DFT results

We ran rev-vdW-DF2 on beta-tin difluoride (-1% [100] uniaxial strain) and found that its maximum distance from Sn to its first-shell neighbors is 2.377 angstrom and its average transverse strain is 0.270 %.

When PbMgSeTe in R3m is calculated with vdW-DF (remark: without LO-TO splitting), the highest optical phonon frequency at Γ is 192 cm⁻¹.

We ran revPBE on Ru3Co2Al5 in P2/m (+0.5% [100] uniaxial strain) and found that its DOS near E_F (about ±0.2 eV) is 0.648 states/eV per atom.

We ran r²SCAN on NbRuSb in F-43m (fixed NbCoSb cell) and found that its lowest Γ-point phonon frequency excluding acoustic modes (imaginary reported as negative) is 231.0 cm⁻¹.